Computed values

When Te vacancy in Zn2TeSe in P-4m2 is calculated with r2SCAN+rVV10 with HSE06 band edges, the transition level above valence band (+2/0) is 0.79 eV, the transition level below conduction band (+2/0) is 1.20 eV, the transition level above valence band (0/-2) is 1.50 eV and the transition level below conduction band (0/-2) is 0.48 eV.

We ran r2SCAN with HSE06 band edges on the point defect H_i in Cd2B2O5 (cadmium pyroborate) in P-1 (at the allowed chemical potentials that minimize its formation energy) and found that its formation energy with Fermi level at valence band top (charge +1) is -1.82 eV and its formation energy with Fermi level at valence band top (charge -1) is 5.73 eV.

We ran r2SCAN with HSE06 band edges on the point defect V_Y in cubic yttrium sesquioxide in Ia-3 (8a site at (0, 0, 0)) and found that its transition level above valence band (-2/-3) is 1.99 eV and its transition level below conduction band (-2/-3) is 3.66 eV.

When the point defect F_O in Sr-hardystonite (distrontium zinc disilicate) (4e Wyckoff site, (x, y, z) = (0.36, 0.86, 0.74)) is calculated with r2SCAN with HSE06 band edges, the emission width at 300 K (hole capture at charge -1) is 0.83 eV.

When the neutral point defect V_Sc in Co2ScZr6 in Immm (under Sc-rich growth conditions, 2a site at x = 0, y = 0, z = 0) is calculated with r2SCAN, the defect formation energy is 1.06 eV.

We ran r2SCAN on the (110) surface of NaCaIrH6 in F-43m (ending in 2 H over NaCaIrH2) and found that its filled surface states above valence top is 0.52 eV and its tensile surface stress averaged over directions is 0.0 N/m.

When the point defect V_Sr in Br6SrTh in Pmma is calculated with r2SCAN+rVV10 with HSE06 band edges, the unpaired electrons (charge 0) is 0.00, the unpaired electrons (charge -1) is 1 and the unpaired electrons (charge -2) is 0.00.

We ran HSE06 on the point defect N_O in Ga2Ge2O8Sr in P21/c (4e Wyckoff site, (x, y, z) = (0.26, 0.63, 0.0)) (remark: further charges may be stable) and found that its transition level above valence band (+3/+2) is 1.11 eV, its transition level below conduction band (+3/+2) is 4.04 eV, its transition level above valence band (+2/0) is 1.35 eV, its transition level below conduction band (+2/0) is 3.80 eV, its transition level above valence band (0/-1) is 3.06 eV and its transition level below conduction band (0/-1) is 2.08 eV.